First-principles data

HSEsol predicts that a substitutional Al impurity at the Si site next to interstitial H in sinoite (disilicon dinitride oxide) (in its lowest form at each charge) (remark: not checked against measurements) has a minimum principal component of the elastic dipole tensor for q = 0 (positive = expansive) of 1.1 eV, a median of the three elastic dipole tensor eigenvalues for the defect with charge 0 (positive when the crystal tends to expand) of 4.0 eV and a highest principal component of the elastic dipole tensor, P_max (charge state 0, positive for expansion of the host) of 5.8 eV. r2SCAN meta-GGA predicts that Si on Hf's site next to a vacancy of O in HfSiO4 (space group I41/amd) (in its lowest form at each charge) (remark: not checked against measurements) has a lowest principal value of the defect elastic dipole, q = +2, Fermi energy at the valence-band maximum (expansion positive) of -30.6 eV, an intermediate principal value of the force dipole tensor (elastic dipole, positive for dilation of the crystal) in the +2 charge state, EF at the valence band top of -9.3 eV and a P1 in the +2 charge state for EF = Ev (elastic dipole principal values ordered P1 ≥ P2 ≥ P3, positive for dilatation of the crystal) of -0.4 eV. DD-r2SCAN predicts that a substitutional Fe impurity at the Ga site next to a substitutional Li impurity at the Ga site in wurtzite gallium mononitride (space group P6_3mc) (in its lowest form at each charge) (remark: not checked against measurements) has a lowest principal value of the defect elastic dipole, q = -1, Fermi energy at the valence-band maximum (expansion positive) of 1.6 eV, an intermediate principal value of the force dipole tensor (elastic dipole, positive for dilation of the crystal) in the -1 charge state, EF at the valence band top of 3.4 eV and a P1 in the -1 charge state for EF = Ev (elastic dipole principal values ordered P1 ≥ P2 ≥ P3, positive for dilatation of the crystal) of 4.6 eV. HSE06 hybrid DFT gives a substitutional Be impurity at the Ga site next to a substitutional Fe impurity at the Ga site in beta-gallia (space group C2/m) (in its lowest form at each charge) (remark: the supercell may bias an open shell's anisotropy; not checked against measurements) a lowest principal value of the defect elastic dipole, q = -1, Fermi energy at the valence-band maximum (expansion positive) of -7.7 eV, an intermediate principal value of the force dipole tensor (elastic dipole, positive for dilation of the crystal) in the -1 charge state, EF at the valence band top of -6.9 eV and a P1 in the -1 charge state for EF = Ev (elastic dipole principal values ordered P1 ≥ P2 ≥ P3, positive for dilatation of the crystal) of -4.9 eV. DFT (PBEsol) predicts that a substitutional In impurity at the Ca site next to a Ca vacancy in α-calcium difluoride (in the lowest form on its migration path) (remark: not checked against measurements) has a lowest principal value of the defect elastic dipole, q = -1, Fermi energy at the valence-band maximum (expansion positive) of 2.2 eV, an intermediate principal value of the force dipole tensor (elastic dipole, positive for dilation of the crystal) in the -1 charge state, EF at the valence band top of 3.8 eV and a P1 in the -1 charge state for EF = Ev (elastic dipole principal values ordered P1 ≥ P2 ≥ P3, positive for dilatation of the crystal) of 3.8 eV. DD-r2SCAN predicts that a substitutional Ti impurity at the Si site next to interstitial N in 4H-carborundum (in its lowest form at each charge) (remark: not checked against measurements) has a lowest principal value of the defect elastic dipole, q = -1, Fermi energy at the valence-band maximum (expansion positive) of 11.8 eV, an intermediate principal value of the force dipole tensor (elastic dipole, positive for dilation of the crystal) in the -1 charge state, EF at the valence band top of 19.0 eV and a P1 in the -1 charge state for EF = Ev (elastic dipole principal values ordered P1 ≥ P2 ≥ P3, positive for dilatation of the crystal) of 42.8 eV. r2SCAN meta-GGA predicts that Si on As's site next to a vacancy of As in zinc-blende GaAs (space group F-43m) (in its lowest form at each charge) (remark: the pair may not be bound) has a lowest principal value of the defect elastic dipole, q = -2, Fermi energy at the valence-band maximum (expansion positive) of -17.7 eV, an intermediate principal value of the force dipole tensor (elastic dipole, positive for dilation of the crystal) in the -2 charge state, EF at the valence band top of -16.2 eV and a P1 in the -2 charge state for EF = Ev (elastic dipole principal values ordered P1 ≥ P2 ≥ P3, positive for dilatation of the crystal) of -1.8 eV. r2SCAN meta-GGA gives a substitutional Cd impurity at the Ga site next to a Ga vacancy in zinc-blende gallium monophosphide (space group F-43m) (in its lowest form at each charge) (remark: the pair may not be bound; not checked against measurements) a lowest principal value of the defect elastic dipole, q = -4, Fermi energy at the valence-band maximum (expansion positive) of -1.8 eV, an intermediate principal value of the force dipole tensor (elastic dipole, positive for dilation of the crystal) in the -4 charge state, EF at the valence band top of -0.9 eV and a P1 in the -4 charge state for EF = Ev (elastic dipole principal values ordered P1 ≥ P2 ≥ P3, positive for dilatation of the crystal) of -0.1 eV. HSE06 hybrid DFT predicts that Rh on Ge's site in rutile GeO2 (space group P42/mnm) (in its lowest form at each charge) (remark: not checked against measurements) has a lowest principal value of the defect elastic dipole, q = -1, Fermi energy at the valence-band maximum (expansion positive) of 4.8 eV, an intermediate principal value of the force dipole tensor (elastic dipole, positive for dilation of the crystal) in the -1 charge state, EF at the valence band top of 9.2 eV and a P1 in the -1 charge state for EF = Ev (elastic dipole principal values ordered P1 ≥ P2 ≥ P3, positive for dilatation of the crystal) of 12.7 eV. DD-r2SCAN gives a substitutional Cl impurity at the O site next to a substitutional La impurity at the Zr site in monoclinic zirconium oxide (in its lowest form at each charge) (remark: not checked against measurements) a lowest principal value of the defect elastic dipole, q = +2, Fermi energy at the valence-band maximum (expansion positive) of 16.2 eV, an intermediate principal value of the force dipole tensor (elastic dipole, positive for dilation of the crystal) in the +2 charge state, EF at the valence band top of 29.6 eV and a P1 in the +2 charge state for EF = Ev (elastic dipole principal values ordered P1 ≥ P2 ≥ P3, positive for dilatation of the crystal) of 32.0 eV. r2SCAN meta-GGA predicts that Sn on In's site next to interstitial O in bixbyite In2O3 (space group Ia-3) (in its lowest form at each charge) (remark: not checked against measurements) has a lowest principal value of the defect elastic dipole, q = +1, Fermi energy at the valence-band maximum (expansion positive) of 3.2 eV, an intermediate principal value of the force dipole tensor (elastic dipole, positive for dilation of the crystal) in the +1 charge state, EF at the valence band top of 6.5 eV and a P1 in the +1 charge state for EF = Ev (elastic dipole principal values ordered P1 ≥ P2 ≥ P3, positive for dilatation of the crystal) of 11.5 eV. DD-r2SCAN gives a substitutional Ge impurity at the Al site next to a substitutional Sc impurity at the Al site in wurtzite aluminium nitride (in its lowest form at each charge) (remark: not checked against measurements) a lowest principal value of the defect elastic dipole, q = -1, Fermi energy at the valence-band maximum (expansion positive) of 11.4 eV, an intermediate principal value of the force dipole tensor (elastic dipole, positive for dilation of the crystal) in the -1 charge state, EF at the valence band top of 23.2 eV and a P1 in the -1 charge state for EF = Ev (elastic dipole principal values ordered P1 ≥ P2 ≥ P3, positive for dilatation of the crystal) of 26.2 eV. DFT (PBEsol) gives Au on W's site next to a vacancy of W in W (space group Im-3m) (in the lowest form on its migration path) (remark: this method missed its lab check) a lowest eigenvalue of the elastic dipole tensor (positive for lattice expansion) of -13.4 eV, a median of the three elastic dipole tensor eigenvalues (positive when the crystal tends to expand) of -8.6 eV and a largest principal value of the elastic dipole tensor (positive for lattice expansion) of -8.6 eV. DD-r2SCAN predicts that La on Hf's site next to Ta on Hf's site in HfO2 (space group Pca21) (in its lowest form at each charge) (remark: the supercell may bias an open shell's anisotropy; not checked against measurements) has a lowest principal value of the defect elastic dipole, q = -1, Fermi energy at the valence-band maximum (expansion positive) of 14.8 eV, an intermediate principal value of the force dipole tensor (elastic dipole, positive for dilation of the crystal) in the -1 charge state, EF at the valence band top of 17.3 eV and a P1 in the -1 charge state for EF = Ev (elastic dipole principal values ordered P1 ≥ P2 ≥ P3, positive for dilatation of the crystal) of 26.5 eV. r2SCAN meta-GGA gives In on a lattice site next to N on a lattice site in diamond-cubic germanium (space group Fd-3m) (in its lowest form at each charge) a minimum principal component of the elastic dipole tensor for q = 0 (positive = expansive) of -7.2 eV, a median of the three elastic dipole tensor eigenvalues for the defect with charge 0 (positive when the crystal tends to expand) of -7.2 eV and a highest principal component of the elastic dipole tensor, P_max (charge state 0, positive for expansion of the host) of -6.0 eV. HSE06 hybrid DFT gives Be on B's site next to C on N's site in BN (space group F-43m) (in its lowest form at each charge) (remark: not checked against measurements) a minimum principal component of the elastic dipole tensor for q = 0 (positive = expansive) of 6.4 eV, a median of the three elastic dipole tensor eigenvalues for the defect with charge 0 (positive when the crystal tends to expand) of 15.4 eV and a highest principal component of the elastic dipole tensor, P_max (charge state 0, positive for expansion of the host) of 15.4 eV. r2SCAN meta-GGA gives a substitutional Mg impurity at the Si site next to interstitial K in quartz (silicon(IV) oxide) (space group P3_221) (in its lowest form at each charge) (remark: depends on the cell's size; not checked against measurements) a lowest principal value of the defect elastic dipole, q = -1, Fermi energy at the valence-band maximum (expansion positive) of 5.1 eV, an intermediate principal value of the force dipole tensor (elastic dipole, positive for dilation of the crystal) in the -1 charge state, EF at the valence band top of 12.1 eV and a P1 in the -1 charge state for EF = Ev (elastic dipole principal values ordered P1 ≥ P2 ≥ P3, positive for dilatation of the crystal) of 21.7 eV. DD-r2SCAN gives Al on Y's site next to Zr on Y's site in cubic Y2O3 (space group Ia-3) (in its lowest form at each charge) (remark: the supercell may bias an open shell's anisotropy; unreliable, as a carrier is only weakly bound; not checked against measurements) a minimum principal component of the elastic dipole tensor for q = 0 (positive = expansive) of -22.6 eV, a median of the three elastic dipole tensor eigenvalues for the defect with charge 0 (positive when the crystal tends to expand) of -11.5 eV and a highest principal component of the elastic dipole tensor, P_max (charge state 0, positive for expansion of the host) of -6.1 eV. HSE06 hybrid DFT predicts that B on a lattice site next to Ge on a lattice site in diamond (carbon) (in its lowest form at each charge) has a minimum principal component of the elastic dipole tensor for q = 0 (positive = expansive) of 27.5 eV, a median of the three elastic dipole tensor eigenvalues for the defect with charge 0 (positive when the crystal tends to expand) of 39.5 eV and a highest principal component of the elastic dipole tensor, P_max (charge state 0, positive for expansion of the host) of 39.5 eV. HSE06 hybrid DFT gives a substitutional Al impurity at the Zr site next to a substitutional Y impurity at the Zr site in ordered Hf0.5Zr0.5O2 (space group Pc) (an ordered alloy, in its lowest form at each charge) (remark: the pair may not be bound; not checked against measurements) a lowest principal value of the defect elastic dipole, q = -2, Fermi energy at the valence-band maximum (expansion positive) of 0.0 eV, an intermediate principal value of the force dipole tensor (elastic dipole, positive for dilation of the crystal) in the -2 charge state, EF at the valence band top of 2.8 eV and a P1 in the -2 charge state for EF = Ev (elastic dipole principal values ordered P1 ≥ P2 ≥ P3, positive for dilatation of the crystal) of 15.3 eV. HSE06 hybrid DFT gives a substitutional Li impurity at the Zn site next to a Zn vacancy in zinc-blende ZnS (in the lowest form on its migration path) (remark: the pair may not be bound; not checked against measurements) a lowest principal value of the defect elastic dipole, q = -3, Fermi energy at the valence-band maximum (expansion positive) of -2.7 eV, an intermediate principal value of the force dipole tensor (elastic dipole, positive for dilation of the crystal) in the -3 charge state, EF at the valence band top of -2.1 eV and a P1 in the -3 charge state for EF = Ev (elastic dipole principal values ordered P1 ≥ P2 ≥ P3, positive for dilatation of the crystal) of -2.0 eV. r2SCAN meta-GGA predicts that a substitutional Hg impurity at the Ga site in CuAu-I ordered In0.5Ga0.5As (space group P-4m2) (an ordered alloy, in its lowest form at each charge) (remark: not checked against measurements) has a lowest principal value of the defect elastic dipole, q = -1, Fermi energy at the valence-band maximum (expansion positive) of 3.6 eV, an intermediate principal value of the force dipole tensor (elastic dipole, positive for dilation of the crystal) in the -1 charge state, EF at the valence band top of 3.6 eV and a P1 in the -1 charge state for EF = Ev (elastic dipole principal values ordered P1 ≥ P2 ≥ P3, positive for dilatation of the crystal) of 5.2 eV. r2SCAN meta-GGA gives a substitutional N impurity at the O site next to an O vacancy in bromellite (beryllium monoxide) (in the lowest form on its migration path) (remark: a rival form or path lies close; not checked against measurements) a lowest principal value of the defect elastic dipole, q = -1, Fermi energy at the valence-band maximum (expansion positive) of -3.2 eV, an intermediate principal value of the force dipole tensor (elastic dipole, positive for dilation of the crystal) in the -1 charge state, EF at the valence band top of 3.7 eV and a P1 in the -1 charge state for EF = Ev (elastic dipole principal values ordered P1 ≥ P2 ≥ P3, positive for dilatation of the crystal) of 4.4 eV. r2SCAN meta-GGA gives a Ti-vacancy complex in bcc columbium (in the lowest form on its migration path) (remark: a rival form or path lies close; the same calculation in PBEsol missed its lab check) a lowest eigenvalue of the elastic dipole tensor (positive for lattice expansion) of -12.4 eV, a median of the three elastic dipole tensor eigenvalues (positive when the crystal tends to expand) of -8.2 eV and a largest principal value of the elastic dipole tensor (positive for lattice expansion) of -8.2 eV. HSE06 hybrid DFT predicts that a zinc divacancy in zinc-blende ZnSe (in its lowest form at each charge) (remark: the pair may not be bound; not checked against measurements) has a lowest principal value of the defect elastic dipole, q = -3, Fermi energy at the valence-band maximum (expansion positive) of -9.1 eV, an intermediate principal value of the force dipole tensor (elastic dipole, positive for dilation of the crystal) in the -3 charge state, EF at the valence band top of -6.5 eV and a P1 in the -3 charge state for EF = Ev (elastic dipole principal values ordered P1 ≥ P2 ≥ P3, positive for dilatation of the crystal) of -5.5 eV. DD-r2SCAN predicts that the Sb–vacancy pair (E center) in diamond cubic elemental silicon (in its lowest form at each charge) (remark: the spin is unsure) has a lowest principal value of the defect elastic dipole, q = -1, Fermi energy at the valence-band maximum (expansion positive) of -22.3 eV, an intermediate principal value of the force dipole tensor (elastic dipole, positive for dilation of the crystal) in the -1 charge state, EF at the valence band top of 0.8 eV and a P1 in the -1 charge state for EF = Ev (elastic dipole principal values ordered P1 ≥ P2 ≥ P3, positive for dilatation of the crystal) of 0.8 eV. r2SCAN meta-GGA gives interstitial Mn in zircon-type ZrSiO4 (in the lowest form on its migration path) (remark: the supercell may bias an open shell's anisotropy; not checked against measurements) a lowest principal value of the defect elastic dipole, q = +3, Fermi energy at the valence-band maximum (expansion positive) of 11.9 eV, an intermediate principal value of the force dipole tensor (elastic dipole, positive for dilation of the crystal) in the +3 charge state, EF at the valence band top of 13.9 eV and a P1 in the +3 charge state for EF = Ev (elastic dipole principal values ordered P1 ≥ P2 ≥ P3, positive for dilatation of the crystal) of 20.8 eV. HSE06 hybrid DFT predicts that interstitial K in cubic scandium(III) oxide (in the lowest form on its migration path) (remark: a rival form or path lies close; not checked against measurements) has a lowest principal value of the defect elastic dipole, q = +1, Fermi energy at the valence-band maximum (expansion positive) of 18.8 eV, an intermediate principal value of the force dipole tensor (elastic dipole, positive for dilation of the crystal) in the +1 charge state, EF at the valence band top of 18.8 eV and a P1 in the +1 charge state for EF = Ev (elastic dipole principal values ordered P1 ≥ P2 ≥ P3, positive for dilatation of the crystal) of 19.4 eV. r2SCAN meta-GGA predicts that a substitutional Ge impurity at the Al site next to a substitutional Hf impurity at the Al site in α-aluminium oxide (in its lowest form at each charge) (remark: not checked against measurements) has a minimum principal component of the elastic dipole tensor for q = 0 (positive = expansive) of 27.0 eV, a median of the three elastic dipole tensor eigenvalues for the defect with charge 0 (positive when the crystal tends to expand) of 33.9 eV and a highest principal component of the elastic dipole tensor, P_max (charge state 0, positive for expansion of the host) of 33.9 eV. HSE06 hybrid DFT gives interstitial Au in wurtzite zinc monoxide (space group P6_3mc) (in the lowest form on its migration path) (remark: a rival form or path lies close; not checked against measurements) a lowest principal value of the defect elastic dipole, q = +1, Fermi energy at the valence-band maximum (expansion positive) of 18.5 eV, an intermediate principal value of the force dipole tensor (elastic dipole, positive for dilation of the crystal) in the +1 charge state, EF at the valence band top of 18.9 eV and a P1 in the +1 charge state for EF = Ev (elastic dipole principal values ordered P1 ≥ P2 ≥ P3, positive for dilatation of the crystal) of 24.2 eV. DD-r2SCAN gives a substitutional Bi impurity at the Sn site in rutile tin(IV) oxide (space group P4_2/mnm) (in its lowest form at each charge) (remark: not checked against measurements) a lowest principal value of the defect elastic dipole, q = -1, Fermi energy at the valence-band maximum (expansion positive) of 16.0 eV, an intermediate principal value of the force dipole tensor (elastic dipole, positive for dilation of the crystal) in the -1 charge state, EF at the valence band top of 24.4 eV and a P1 in the -1 charge state for EF = Ev (elastic dipole principal values ordered P1 ≥ P2 ≥ P3, positive for dilatation of the crystal) of 26.4 eV. DD-r2SCAN gives a substitutional Co impurity at the Al site in rhombohedral lanthanum aluminum oxide (space group R-3c) (in its lowest form at each charge) (remark: rough, as the host's stress is far from linear; the supercell may bias an open shell's anisotropy; not checked against measurements) a lowest principal value of the defect elastic dipole, q = -1, Fermi energy at the valence-band maximum (expansion positive) of 10.5 eV, an intermediate principal value of the force dipole tensor (elastic dipole, positive for dilation of the crystal) in the -1 charge state, EF at the valence band top of 12.7 eV and a P1 in the -1 charge state for EF = Ev (elastic dipole principal values ordered P1 ≥ P2 ≥ P3, positive for dilatation of the crystal) of 12.7 eV.